When the reaction CH* → C* + H* on Si-terminated tetragonal WSi2(112) precovered with 4.8 Cl per nm² (1.24 nm² cell) is calculated with r2SCAN+rVV10//rev-vdW-DF2 (remark: the same calculation in rev-vdW-DF2 missed its lab check on clean surfaces' barriers; the surface itself rearranges), the energy barrier for the surface reaction from the adsorbed initial state is 1.94 eV, the reverse barrier height, E_b,rev, from products at infinite separation on the surface is 0.68 eV and the TS energy shift, covered minus clean surface, gas-referenced is 0.01 eV.

When IrH(PF₃)₄(ads) → Ir(PF₃)₄(ads) + H(ads) on Ir(111) at a P precoverage of 5.0 nm⁻² (1.61 nm² cell) is calculated with RPBE//rev-vdW-DF2 (remark: the reactant is unbound in this method, so this means little), the energy barrier for the surface reaction from the adsorbed initial state is 1.63 eV.

We ran optB88-vdW//rev-vdW-DF2 on the reaction Sc(N(CH3)2)* → Sc(CH3NCH2)* + H* on Sc/Si-terminated ScSi(010) (axes c < a < b) (remark: the same calculation in rev-vdW-DF2 missed its lab check; the barrier may be too low, as DFT didn't follow the whole path) and found that its energy barrier for the surface reaction from the adsorbed initial state is 0.64 eV.

When the reaction SiH3N(CH3)2* → N(CH3)2* + SiH3* on Si-terminated CoSi2(111) precovered with 2.7 Me-amd per nm² (1.49 nm² cell, Me-amd: N,N'-dimethylacetamidinate) is calculated with r2SCAN+rVV10//rev-vdW-DF2 (remark: the same calculation in rev-vdW-DF2 missed its lab check on clean surfaces' barriers; an adsorbed state may be short-lived; the layer has a lower arrangement that the search missed; the layer rearranges into a higher form than its reference, and a lower one may exist; only an estimate, as no saddle converged), the energy barrier for the surface reaction from the adsorbed initial state is 1.09 eV.